DFT results

compound	space group	theory	rigidity modulus [GPa]	E [GPa]
ZnMnCl4	Cmcm, #63	r2SCAN+U+rVV10	15	39